{"formula": "Cd₂Zn₃Se₄Te (100)", "sg": "No. 44", "case": "4.2 Å film", "xc": "LDA", "CBM depth below vacuum [eV]": 3.75}